First-principles data

Formula; Space group; Method; Result
monoclinic PbUSiO6·H2O; P21/c; r2SCAN; elastic constant C46 -0.9 GPa
CaCuScS3; P21/m; r2SCAN; "elastic constant C11 94.0 GPa; elastic constant C12 36.2 GPa; elastic constant C13 55.9 GPa; elastic constant C22 156 GPa; elastic constant C23 38.4 GPa; elastic constant C33 111 GPa"
triclinic C12H14N2S6; P-1; r2SCAN+rVV10; "elastic constant C44 5.2 GPa; elastic constant C55 8.6 GPa; elastic constant C66 4.5 GPa; elastic constant C14 -1.6 GPa; elastic constant C15 0.7 GPa; elastic constant C16 -0.9 GPa"
orthorhombic YbBr2 (ytterbium(II) bromide); Pbcn; r2SCAN+rVV10; "elastic constant C11 36.7 GPa; elastic constant C12 26.2 GPa; elastic constant C13 22.5 GPa; elastic constant C22 45.4 GPa; elastic constant C23 22.9 GPa; elastic constant C33 46.2 GPa"
NaTbP2S6; P-1; r2SCAN; "elastic constant C44 23.0 GPa; elastic constant C55 14.9 GPa; elastic constant C66 13.7 GPa; elastic constant C14 -3.3 GPa; elastic constant C15 2.6 GPa; elastic constant C16 -2.2 GPa"
tetragonal SnMgLa; I4/mmm; r2SCAN; "elastic constant C11 98.7 GPa; elastic constant C12 46.5 GPa; elastic constant C13 20.2 GPa; elastic constant C33 107 GPa; elastic constant C44 27.4 GPa; elastic constant C66 57.0 GPa"
orthorhombic NiScAs; Pnma; r2SCAN; "elastic constant C11 225 GPa; elastic constant C12 83.6 GPa; elastic constant C13 80.7 GPa; elastic constant C22 239 GPa; elastic constant C23 108 GPa; elastic constant C33 240 GPa"
hexagonal ZnCuPd2Ba4; P-6m2; r2SCAN+rVV10; "elastic constant C11 44.0 GPa; elastic constant C12 22.6 GPa; elastic constant C13 7.2 GPa; elastic constant C33 24.6 GPa; elastic constant C44 3.5 GPa"
orthorhombic TaCoBa4O8; Cmmm; r2SCAN+U; "elastic constant C11 177 GPa; elastic constant C12 73.8 GPa; elastic constant C13 42.7 GPa; elastic constant C22 186 GPa; elastic constant C23 69.1 GPa; elastic constant C33 180 GPa"
tetragonal Sn3CuRh4Sr2; P-4m2; r2SCAN; "elastic constant C11 139 GPa; elastic constant C12 69.0 GPa; elastic constant C13 91.2 GPa; elastic constant C33 144 GPa; elastic constant C44 35.1 GPa; elastic constant C66 36.9 GPa"
monoclinic Cu2RhSc8; C2/m; r2SCAN; elastic constant C46 0.2 GPa
PdPt5Zn6; P2/m; r2SCAN; "elastic constant C44 71.6 GPa; elastic constant C55 55.7 GPa; elastic constant C66 76.2 GPa; elastic constant C15 -25.9 GPa; elastic constant C25 25.2 GPa; elastic constant C35 -15.0 GPa"
Fe2Pd6Ga; Fmmm; r2SCAN; "elastic constant C11 236 GPa; elastic constant C12 166 GPa; elastic constant C13 109 GPa; elastic constant C22 188 GPa; elastic constant C23 164 GPa; elastic constant C33 233 GPa"
monoclinic Au2TeS; Cm; r2SCAN+rVV10; elastic constant C46 6.2 GPa
tetragonal ZnPt15Mg4; P4/mmm; r2SCAN; "elastic constant C11 284 GPa; elastic constant C12 173 GPa; elastic constant C13 174 GPa; elastic constant C33 287 GPa; elastic constant C44 111 GPa; elastic constant C66 110 GPa"
monoclinic C14H18Ag2Br4N2; P21/c; r2SCAN+rVV10; elastic constant C46 2.5 GPa